| crystal | space group | functional | average volume per atom [Å3/atom] |
|---|---|---|---|
| Sr2Cu3 | No. 166 | DFT-r2SCAN | 31.0 |